Simulation summary

crystal, symmetry, case, functional, result
orthorhombic Ag2SeSiTe2, #36, ε_biax = -0.8% in the (100) plane, r2SCAN, longest distance from Si to its first shell of neighbours 2.473 Å; strain normal to the (100) plane 0.958 %
orthorhombic Co2Ni3Si10, #71, ε_biax = -1.2% in the (001) plane, r2SCAN, longest distance from Si to its first shell of neighbours 2.662 Å; strain normal to the (001) plane 0.856 %
PdSiSe3, C2/m, -1% uniaxial strain along [100], r²SCAN+rVV10, longest distance from Si to its first shell of neighbours 2.305 Å
orthorhombic CoNiPtSi3, #25, [100] axis strained uniaxially by -3.6%, r2SCAN, longest distance from Si to its first shell of neighbours 3.215 Å; mean transverse strain 1.837 %
thortveitite (Sc2Si2O7), C2/m, at 7.5 GPa, HSE06, longest distance from Si to its first shell of neighbours 1.620 Å; change in volume -4.006 %
Cu2CrSiSe4, Pmn21, -, r2SCAN, longest distance from Si to its first shell of neighbours 2.312 Å
Ti3Ni4Ge2Si2, Immm, -, r2SCAN, longest distance from Si to its first shell of neighbours 2.298 Å
Y2Re2CSi2, C2/m, at 3 GPa, r2SCAN, longest distance from Si to its first shell of neighbours 2.516 Å; change in volume -1.936 %
orthorhombic titanium monosilicide, #65, [001] axis strained uniaxially by +1%, r2SCAN, longest distance from Si to its first shell of neighbours 2.817 Å; mean transverse strain -0.343 %